When the V_Ta^0 defect (8-fold site) in Ta2Ru3IrAl2 [No. 99] (32-atom host supercell) is calculated with SOGGA11, the DOS near EF (about ±0.4 eV) is 0.447 states/eV per atom.
We ran DFT (PBEsol) on LaPdAl2Ge [No. 5] (remark: doubtful: it relaxed to a cell whose proportions differ from the given one's by over 8%) and found that its DOS near EF (about ±0.4 eV) is 0.266 states/eV per atom.
When Ta7Mo [No. 2] is calculated with hybrid DFT (HSE06), the DOS near EF (about ±0.4 eV) is 0.981 states/eV per atom.
We ran DFT (r2SCAN) on the He_i^0 defect in La2AuGa7 [No. 115] (30-atom host supercell) and found that its DOS near EF (about ±0.4 eV) is 0.266 states/eV per atom.
We ran OFR2 on the Ir_Al^0 defect in CaIrAl4Si2 [No. 123] (32-atom host supercell) and found that its DOS near EF (about ±0.4 eV) is 0.269 states/eV per atom.
When the H_i^0 defect in Sr2CoO2Cl2 [No. 139] (35-atom host supercell) is calculated with DFT (r2SCAN), the DOS near EF (about ±0.4 eV) is 0.132 states/eV per atom, the spin polarization near the Fermi level is -59.51 %, the net spin magnetization integrated over the cell is 13.11 Bohr magnetons and the maximum site-projected spin moment is 2.340 Bohr magnetons.
We ran HISS on Sc8AgGa2 [No. 12] and found that its DOS near EF (about ±0.4 eV) is 0.722 states/eV per atom.
We ran DFT (PBEsol) on CeNbO4 (cerium niobate) [No. 15] and found that its DOS near EF (about ±0.4 eV) is 1.348 states/eV per atom, its spin polarization near the Fermi level is 71.12 % and its maximum site-projected spin moment is 0.736 Bohr magnetons.
We ran DFT (PBEsol) on the V_Zr^0 defect (8-fold site) in Zr2Sb [No. 139] (30-atom host supercell) and found that its DOS near EF (about ±0.4 eV) is 0.749 states/eV per atom.
When Nb substituting for Y in AlB2-type YB2 [P6/mmm] (1 in 18) is calculated with DFT (r2SCAN), the DOS near EF (about ±0.4 eV) is 0.283 states/eV per atom.
We ran mBEEF on BaRu2O6 [No. 55] and found that its DOS near EF (about ±0.4 eV) is 0.651 states/eV per atom.
When VZn3Ga3 [No. 166] is calculated with AM05, the DOS near EF (about ±0.4 eV) is 0.295 states/eV per atom.
When the Hf_Ti defect (3-fold site) in Ti4W4C5 [No. 160] (1 out of 8) is calculated with DFT (PBEsol), the DOS near EF (about ±0.4 eV) is 0.455 states/eV per atom.
When a neutral Ni-on-Mg antisite in MgRh4NiIn2 [P4/mmm] (32-atom cell) is calculated with DFT (r2SCAN), the DOS near EF (about ±0.4 eV) is 0.552 states/eV per atom, the spin polarization near the Fermi level is -56.30 %, the net spin magnetization integrated over the cell is 10.89 Bohr magnetons and the maximum site-projected spin moment is 1.154 Bohr magnetons.
When the F_S defect (site 3 of 6) in HfTaSnS6 [No. 156] (1 out of 24) is calculated with HSE06+D3(BJ), the DOS near EF (about ±0.4 eV) is 0.238 states/eV per atom.
We ran HISS on Fe2CoPt7Ni4 [No. 99] and found that its DOS near EF (about ±0.4 eV) is 0.291 states/eV per atom, its spin polarization near the Fermi level is -31.72 % and its maximum site-projected spin moment is 3.527 Bohr magnetons.
When Sb substituting for Si (site 1 of 2) in SrCaAuSi3 [Fmmm] (1 in 12) is calculated with DFT (r2SCAN), the DOS near EF (about ±0.4 eV) is 0.226 states/eV per atom.
We ran r2SCAN+D3(BJ)-ATM on ScHf2Ga9 [No. 123] and found that its DOS near EF (about ±0.4 eV) is 0.318 states/eV per atom.
When SiSn [No. 69] is calculated with DFT (r2SCAN), the DOS near EF (about ±0.4 eV) is 0.089 states/eV per atom.
We ran DFT (PBEsol) on DyFe4Si2 [P42/mnm] and found that its DOS near EF (about ±0.4 eV) is 1.455 states/eV per atom, its spin polarization near the Fermi level is -46.39 % and its maximum site-projected spin moment is 4.770 Bohr magnetons.
When the V_Nb^0 defect in NbSi7C8 [No. 115] (64-atom host supercell) is calculated with hybrid DFT (HSE06), the DOS near EF (about ±0.4 eV) is 0.122 states/eV per atom.
We ran hybrid DFT (HSE06) on GdFe5 [No. 191] and found that its DOS near EF (about ±0.4 eV) is 0.457 states/eV per atom, its spin polarization near the Fermi level is -53.32 % and its maximum site-projected spin moment is 7.588 Bohr magnetons.
We ran r2SCAN+SOC on the Hf_i^0 defect in Ca2HfPt4Ga3 [No. 115] (30-atom host supercell) and found that its DOS near EF (about ±0.4 eV) is 0.463 states/eV per atom.
When SrRhGa3 [No. 107] is calculated with DFT (r2SCAN), the DOS near EF (about ±0.4 eV) is 0.466 states/eV per atom.